As$_{2}$Te$_{5}$ (Fdd2) / PBEsol (remark: doubtful: the result may have an error that comes from the set-up or the analysis) / mean radius of the first coordination shell around the tellurium site 2.682 Å
CaCd$_{2}$Cs$_{2}$Te$_{4}$ (C2/m) / r2SCAN / mean radius of the first coordination shell around the tellurium site 2.882 Å
Ba$_{3}$Ge$_{2}$SrTe$_{8}$ (Pm) / r2SCAN / mean radius of the first coordination shell around the tellurium site 2.582 Å
AsTe$_{2}$ (P2$_{1}$) / r2SCAN+D3(BJ) / mean radius of the first coordination shell around the tellurium site 2.662 Å
Cu$_{2}$Na$_{2}$Te$_{4}$Zr (C2/m) / r2SCAN / mean radius of the first coordination shell around the tellurium site 2.910 Å
Ag$_{4}$InTe$_{8}$Y$_{3}$ (C2/m) / PBEsol / mean radius of the first coordination shell around the tellurium site 2.594 Å